Compound & Space group & Case & Method & Remark & Result \\
\hline
cuprite (cuprous oxide) & - & substitutional nitrogen impurity at the oxygen site (NO), most stable configuration of each charge state & HSE06 & the supercell may bias an open shell's anisotropy; a charge isn't stable at this strain; not checked against measurements & formation energy shift for q = +1 at EF = EV under +2% in-plane biaxial strain on (001), energetically preferred orientation 66 meV \\
diamond (carbon) & - & osmium at a substitutional site (OsC), most stable configuration of each charge state & HSE06 & a charge isn't stable at this strain & formation energy shift for q = -1 at EF = EV under +2% in-plane biaxial strain on (001), energetically preferred orientation -1729 meV \\
diamond cubic Si & Fd-3m & B on Si's site next to interstitial Cr, in its lowest form at each charge & HSE06 & a charge isn't stable at this strain & formation energy shift for q = +1 at EF = EV under +2% in-plane biaxial strain on (001), energetically preferred orientation 229 meV \\